[LDA (VWN)] W4Se5Te3 (space group P3m1), P_Se center (site 3 of 5), doped with 20% phosphorus: calculated electronic gap between occupied and empty levels = 0.000 eV
[HSE06] K2CdN12 (space group C2/m), O_i^{0} center, 45-site supercell: calculated electronic gap between occupied and empty levels = 2.018 eV, total magnetic moment per cell = 2 μB, largest local spin magnetic moment μ_spin = 0.633 μB
[rev-vdW-DF2] Al3NPAs (space group P1): calculated electronic gap between occupied and empty levels = 0.000 eV
[rVV10] tetradymite (Bi2Te2S), Sb_Te center, substitution level 1/14: calculated electronic gap between occupied and empty levels = 0.000 eV
[M06-2X] Cd2Zn3S2Se3 (space group Imm2), Sb substituting for Zn (next to 2 S and 2 Se), 1 in 9: calculated electronic gap between occupied and empty levels = 2.411 eV, total magnetic moment per cell = 1 μB, largest local spin magnetic moment μ_spin = 0.559 μB
[mBEEF] tetradymite-type Bi2Te2Se (space group R-3m), Re substituting for Bi, 1 in 14: calculated electronic gap between occupied and empty levels = 0.018 eV
[HSE06] InGaAsSb (space group Cm): calculated electronic gap between occupied and empty levels = 0.115 eV
[HSE06] MoO3-II (space group P21/m), Zr substituting for Mo, 1 in 8: calculated electronic gap between occupied and empty levels = 1.544 eV, total magnetic moment per cell = 2 μB, largest local spin magnetic moment μ_spin = 1.637 μB
[AM05] Zr3Au2Al (space group Fd-3m): calculated electronic gap between occupied and empty levels = 0.000 eV
[DD-r2SCANH] Cs2LiCrI6 (space group P-3m1), I_i^{0} center, 30-site supercell: calculated electronic gap between occupied and empty levels = 1.889 eV, total magnetic moment per cell = 10 μB, largest local spin magnetic moment μ_spin = 3.330 μB
[HSE06] La3CrAlS7 (space group P63), Cl_S center (site 1 of 3), substitution level 1/14 (remark: doubtful: the run may have ended in a false, metastable or unconverged electronic or spin state): calculated electronic gap between occupied and empty levels = 0.000 eV
[HSE12] P (space group Amm2), neutral P vacancy (site 4 of 4), 24-atom cell: calculated electronic gap between occupied and empty levels = 0.826 eV, total magnetic moment per cell = 1 μB, largest local spin magnetic moment μ_spin = 0.336 μB
[HSE06+D3(BJ)] Zr2Br5Cl (space group Amm2), V_Cl^{0} center, 32-site supercell: calculated electronic gap between occupied and empty levels = 0.000 eV
[HSE12s] KZnSb (space group P-6m2), Li substituting for Zn, 1 in 8: calculated electronic gap between occupied and empty levels = 0.000 eV
[DD-RSH-CAM] chalcopyrite zinc silicon diphosphide (space group I-42d), Ru_Zn center, doped with 10% ruthenium: calculated electronic gap between occupied and empty levels = 1.056 eV, total magnetic moment per cell = 2 μB, largest local spin magnetic moment μ_spin = 1.179 μB
[LDA] Ga4NPAs2 (space group P-4m2), Se substituting for As, 1 in 8: calculated electronic gap between occupied and empty levels = 0.000 eV
[LDA] La2BiSbTe2 (space group P-4m2): calculated electronic gap between occupied and empty levels = 0.000 eV
[DSH] dirubidium rhodizonate (space group C2/m), V_C^{0} center (site 2 of 2), 28-site supercell: calculated electronic gap between occupied and empty levels = 2.627 eV
[HSEsol] AgCu2BiF8 (space group I-4), neutral Cu vacancy (site 1 of 2), 24-atom cell: calculated electronic gap between occupied and empty levels = 2.342 eV, total magnetic moment per cell = 3 μB, largest local spin magnetic moment μ_spin = 0.824 μB
[HSE06] In2Ga3PSb4 (space group Cm), V_Sb^{0} center (next to 3 Ga and 1 In), 30-site supercell: calculated electronic gap between occupied and empty levels = 0.000 eV, largest local spin magnetic moment μ_spin = 0.080 μB
[HSE06] Ta2Nb6AsP7 (space group Pm), V_P^{0} center (site 1 of 7), 32-site supercell: calculated electronic gap between occupied and empty levels = 0.000 eV
[PBE0-1/3] SrWO4 (space group C2/c), Rh substituting for W, 1 in 4: calculated electronic gap between occupied and empty levels = 3.282 eV, total magnetic moment per cell = 1 μB, largest local spin magnetic moment μ_spin = 0.420 μB
[LDA] Hf4ZrS8Te2, Zr_Hf^{0} center (5-fold site) in a sheet, 30-site supercell: calculated electronic gap between occupied and empty levels = 0.073 eV
[HSE06] Ba3NiGe2O8 (space group P-3m1), N_O center (5-fold site), substitution level 1/16: calculated electronic gap between occupied and empty levels = 1.657 eV, total magnetic moment per cell = 5 μB, largest local spin magnetic moment μ_spin = 1.787 μB
[HSE06] Na5PuO6 (space group C2/m), F_O center (site 1 of 2), substitution level 1/18: calculated electronic gap between occupied and empty levels = 2.739 eV, total magnetic moment per cell = 4 μB, largest local spin magnetic moment μ_spin = 2.093 μB
[LDA] fergusonite yttrium orthoniobate, C_O center (4-fold site), substitution level 1/16: calculated electronic gap between occupied and empty levels = 0.633 eV
[HSE06] MgMoN2 (space group P63/mmc), Y substituting for Mg, 1 in 8: calculated electronic gap between occupied and empty levels = 0.000 eV
[SOGGA] silver indium diselenide (space group R-3m): calculated electronic gap between occupied and empty levels = 0.000 eV
[r2SCAN] CaV2O5 (space group P21/m), Cd_V center, substitution level 1/8: calculated electronic gap between occupied and empty levels = 0.200 eV
[HSE06] Ga2S2Te (space group I41md), vanadium replacing gallium, substitution level 1/12: calculated electronic gap between occupied and empty levels = 2.004 eV, total magnetic moment per cell = 2 μB, largest local spin magnetic moment μ_spin = 1.855 μB
[GW (G0W0@r2SCAN)] bismuth(I) bromide (space group P-1), Sn_Bi center (site 1 of 4), substitution level 1/16: calculated electronic gap between occupied and empty levels = 0.597 eV
[r2SCAN] Hg2SSe (space group I-42d), V_Hg^{0} center, 32-site supercell: calculated electronic gap between occupied and empty levels = 0.000 eV